{"compound": "clean TiN(100) surface", "system": "bis(tert-butylimido)bis(dimethylamido)molybdenum adsorbed on a full inhibitor layer of 3-hexyne (bound by hexyne → C6H9* + ½ H2; 2.8 per nm²), 1.78 nm² cell", "method": "r²SCAN+rVV10", "remark": "its electronic state is in doubt", "minimum molecule–inhibitor H–H distance [Å]": 2.05, "precursor Mo height above the top non-hydrogen atom of the undisturbed layer [Å]": 2.1, "sum of the Bader net atomic charges over the adsorbed molecule [e]": 0.01}
{"compound": "substrate-free ZrO₂ film 8 cation layers thick, cut parallel to the (100) plane of the tetragonal P42/nmc crystal", "system": "indexed on a 3.6 × 3.6 × 5.2 Å cell, with 4 H2O taken up on each face per 37 Å² cell", "method": "r²SCAN+rVV10", "remark": "the same calculation in HSE06 missed its lab check; some molecules are loosely bound and turn easily; sensitive to the arrangement of H; the k-mesh can miss a band edge", "mean bulk-based ionization potential (IP) of the top and bottom surfaces [eV]": 7.41}
{"compound": "water-induced Ge–H bond rupture in GeH₂(SiH₃)–H, a cluster model for SiGe, in aqueous solution", "system": "3 further explicit waters, in pure water, direct path with no adduct", "method": "LC-ωPBE-D3(BJ)/SMD//B3LYP-D4", "remark": "this method missed its lab check; the change with temperature is unreliable; ωB97M-V's barriers for Ge and SiGe are far above those from measured etch rates", "log10(k_Eyring/s⁻¹) per bond at 80 °C in pure water": -16.5, "log10(k_Eyring/s⁻¹) per bond at 160 °C in pure water": -12.6}
{"compound": "the gas-phase dissociation YCl3(SMe2)⁻ (in loosely held pieces) → YCl2(SMe2) + Cl⁻", "method": "ωB97M-V//ωB97X-D3(BJ)", "remark": "not checked against measurements", "energy of dissociation at 0 K [eV]": 3.48}
{"compound": "an extra Cu atom in amorphous TeO2", "system": "Fermi level at mid-gap", "method": "HSE06 on r²SCAN geometries", "remark": "not checked against measurements; a learned potential made the glass", "stable charge state q [e]": 1}
{"compound": "negative-ion formation pathway Zr(OH) + e⁻ → OH⁻ + Zr in the gas phase", "method": "PBE0-D3(BJ)//ωB97X-D3(BJ)", "remark": "not checked against measurements; an atom's spin-orbit lowering may be too small", "E_th (thermochemical, 0 K) [eV]": 3.57}
{"compound": "c-elemental silicon", "system": "Zn_Si-Hᵢ associate, charge 0, spin 1/2, about C1 symmetry, nucleus: Si with 4 Si at 2.35 to 2.36 Å, 3.76 Å from the atom with the most spin", "method": "HSE06", "remark": "probably depends on the cell's size; the isotropic part lacks core polarization", "²⁹Si isotropic hf coupling (A_xx + A_yy + A_zz)/3 [MHz]": -7.88, "²⁹Si anisotropic hyperfine parameter b (with A∥ = a + 2b) [MHz]": -3.86}
{"compound": "CH₃C(CH₂)C(CH₂)CH₂(ads) → CH₃C(CH)C(CH₂)CH₂(ads) + H(ads) on the Ru(101̄5) surface", "method": "harmonic transition-state theory on RPBE//rev-vdW-DF2", "log10(k_f/s⁻¹) at 200 °C": 6.4, "log10(k_f/s⁻¹) at 300 °C": 7.6, "log10(k_f/s⁻¹) at 400 °C": 8.4, "log10 of the reverse rate coefficient in s⁻¹ per surface site at 300 °C, for unit coverages of the reacting species": 5.8}
{"compound": "SiH₂Cl₂ adsorbed on a bare In₀.₅Ga₀.₅As(110) slab", "system": "coverage 0.69 per nm², reacted: split into SiH2Cl (on As) and Cl (on Ga), 1 Si-Cl bond opened", "method": "rev-vdW-DF2//r²SCAN+rVV10", "remark": "the same calculation in r2SCAN+rVV10 missed its lab check; the alloy is an ordered stand-in; other products may be lower", "reactive adsorption energy from the gas (negative if exothermic) [eV]": -1.04}
{"compound": "Rh(CH3C(O)CHC(CH2)O) adsorbed on Si-terminated MnP-type RhSi(011) (axes b < a < c)", "method": "rev-vdW-DF2", "net charge of the adsorbed species by Bader analysis [e]": -1.73, "ΔWF on adsorption, 1.58 nm² per adsorbate [eV]": -0.36, "highest harmonic wavenumber of the adsorbate [1/cm]": 3090}
{"compound": "α-cristobalite SiO2(101) with 4.9 single silanols per nm²", "system": "surface O atom (bonded to Si, and to Si of the adsorbate; 0.1 Å above the adsorbate-free surface's top heavy atom) beside the adsorbed product of the step O-SiH2(NEt2)* + H → O-SiH2* + HNEt2 (earlier: SiH2(NEt2)2 binds at O-H and loses NEt2 as HNEt2), coverage 0.61 per nm²", "method": "r²SCAN ΔSCF on r²SCAN+rVV10 geometries", "remark": "its lab check passed, but had no case like this; the product may have lower forms", "oxygen 1s ionisation energy referred to the adsorbate-free surface's vacuum level after calibration against a single measured line [eV]": 538.07, "E_B(O 1s) − E_B(substrate O 1s) [eV]": 0.10, "initial-state component of the O 1s binding energy shift with respect to the substrate line [eV]": 0.14, "core-hole screening contribution to the O 1s BE shift relative to the substrate signal [eV]": -0.04}
{"compound": "amorphous In-Ga-Zn oxide (In:Ga:Zn = 2:2:1)", "system": "In atom (bonded to 5 O at 2.06 to 2.31 Å), defect-free, quenched sample 1", "method": "r²SCAN with semicore states", "remark": "such values missed their lab check, which had only other elements; a learned potential made the glass; the sign means little, as η is near 1", "¹¹⁵In quadrupole coupling C_Q (eQV_zz/h) [MHz]": 103}